With DFT-r2SCAN, we obtain for MoVB$_3$ [#63] an average Bader charge of V of 1.13 e, an average Bader charge of Mo of 1.03 e and an average Bader charge of B of -0.72 e. With DFT-r2SCAN, we obtain for CuHoP$_2$ [#129] a density ρ of 7.28 g/cm³. Calculations on AlZr$_6$S$_2$ [#58] with DFT-r2SCAN yield a (ρλ)_max (worst transport axis) of 69.0 ×10⁻¹⁶ Ω m². Calculations on SrCu3P2 [C2/m] with DFT-r2SCAN yield an ε″ (interband, 0.5 eV) of 20, an ε″ (interband, 0.75 eV) of 14, an ε″ (interband, 1 eV) of 14, an ε″ (interband, 1.25 eV) of 12, an ε″ (interband, 1.5 eV) of 13 and an ε″ (interband, 2 eV) of 12.